Q: What does r²SCAN give for aluminum on the zirconium site adjacent to aluminum on the zirconium site in hafnium zirconate (space group Pc, monoclinic) (polar orthorhombic, layer-by-layer Hf/Zr ordering on (001), defect charge -2) (remark: such values missed their lab check, which had only other elements)?
A: The initial-state shift in Hf 4f core-electron binding energy (ΔCEBE) from its perfect-crystal value, for a single atom 2.7 Å from the defect center is -0.28 eV, the initial-state shift in Hf 4f core-electron binding energy (ΔCEBE) from its perfect-crystal value, for a single atom 3.4 Å from the defect center is -0.62 eV and the initial-state shift in Zr 3d core-electron binding energy (ΔCEBE) from its perfect-crystal value, for a single atom 4.3 Å from the defect center is -0.61 eV.

Q: What does r²SCAN give for palladium on the hafnium site in m-hafnium dioxide (net charge -2 e) (remark: such values missed their lab check, which had only other elements; the frozen core may make Hf's shifts 10 to 20% too large)?
A: The initial-state shift in Hf 4f core-electron binding energy (ΔCEBE) from its perfect-crystal value, for a single atom 2.9 Å from the defect center is -0.31 eV, the initial-state shift in Hf 4f core-electron binding energy (ΔCEBE) from its perfect-crystal value, for a single atom 3.1 Å from the defect center is -0.31 eV, the initial-state Hf 4f core-level binding-energy shift relative to the perfect crystal (single atom 3.5 Å from the defect center, lower value of the 2 inequivalent sites at that distance) is -0.59 eV, the initial-state ΔEB(Hf 4f) w.r.t. perfect crystal (one atom at r = 3.5 Å from defect center, higher-valued of 2 site types at this r) is -0.36 eV, the initial-state Hf 4f core-level binding-energy shift relative to the perfect crystal (single atom 3.6 Å from the defect center, lower value of the 2 inequivalent sites at that distance) is -0.52 eV and the initial-state ΔEB(Hf 4f) w.r.t. perfect crystal (one atom at r = 3.6 Å from defect center, higher-valued of 2 site types at this r) is -0.46 eV.